## MgAg2In [Fm-3m]
r2SCAN results
energy of formation: -0.2 eV per atom

## CrSnAsO6 [P4_2nm]
r2SCAN+U results
energy of formation: -1.9 eV per atom

## CaPdAl [Pbcm]
r2SCAN results
energy of formation: -0.8 eV per atom

## Hf3Zn3N [Fd-3m]
r2SCAN results
energy of formation: -0.8 eV per atom

## Ti2ZnC MAX phase
r2SCAN results
energy of formation: -0.6 eV per atom

## GdWSi [P4/nmm]
r2SCAN results
energy of formation: -0.5 eV per atom

## BaBiSe3 [P2_12_12_1]
r2SCAN+rVV10 results
energy of formation: -1.2 eV per atom

## Sr2AuP [P21/m]
r2SCAN+rVV10 results
energy of formation: -1.1 eV per atom

## Fe8N [I4/mmm]
r2SCAN results
energy of formation: -0.1 eV per atom
measured: Fe8N (phase not stated): formation enthalpy -11.286 kJ/mol, or -0.012997 eV/atom (298 K)

## Ir4Ge5 [P-4c2]
r2SCAN+rVV10 results
energy of formation: -0.4 eV per atom

## hexagonal Mg3BN3
PBEsol results
energy of formation: -0.9 eV per atom

## Rb6SeI4 [R-3c]
r2SCAN results
energy of formation: -1.6 eV per atom

## Ta2AlC MAX phase [P6_3/mmc]
r2SCAN results
energy of formation: -0.6 eV per atom

## Sc4CS2 [Cmmm]
r2SCAN results
energy of formation: -1.5 eV per atom

## Fe2Ge [P-62m]
r2SCAN results
energy of formation: 0.0 eV per atom

## TlBi [P21/m]
r2SCAN+rVV10 results
energy of formation: 0.0 eV per atom

## CuSbTe [C2/m]
r2SCAN+rVV10 results
energy of formation: 0.0 eV per atom

## BaNi2Ge2 [I4/mmm]
r2SCAN results
energy of formation: -0.5 eV per atom

## Mo2F [Pbcn]
r2SCAN results
energy of formation: -0.2 eV per atom

## Sn2Te2Se [R-3m]
optB86b-vdW results
energy of formation: -0.3 eV per atom

## NiSn [Pmmn]
r2SCAN results
energy of formation: 0.0 eV per atom
measured: NiSn (phase not stated): formation enthalpy -62.7 kJ/mol, or -0.325 eV/atom (298 K)

## NdPtAl3 [I4mm]
r2SCAN results
energy of formation: -0.9 eV per atom

## HoAuSeS [P3m1]
r2SCAN+rVV10 results
energy of formation: -1.3 eV per atom

## Sc2In3 [P4/m]
r2SCAN results
energy of formation: -0.5 eV per atom

## Co3Pd5 [Cmmm]
r2SCAN+rVV10 results
energy of formation: 0.0 eV per atom

## PtSe [P42/mmc]
r2SCAN results
energy of formation: -0.4 eV per atom

## Cs2SiP2 [Ibam]
HSE06 results
energy of formation: -0.5 eV per atom

## GeF2 [P2_12_12_1], non-spin-polarized
r2SCAN results
energy of formation: -2.2 eV per atom
measured: GeF2 (P212121): formation enthalpy -157.3 kcal/mol (single crystal, 298 K, fluorine bomb calorimetry)

## orthorhombic Gd2TiO5
HSE06 results
energy of formation: -3.5 eV per atom

## Er2CoGe6 [Cmce]
r2SCAN+rVV10 results
energy of formation: -0.6 eV per atom

## ZrBe8Sn7As12P4 [P1]
r2SCANh results
energy of formation: -0.3 eV per atom

## AgInTeSe [I2_12_12_1]
r2SCAN+rVV10 results
energy of formation: -0.4 eV per atom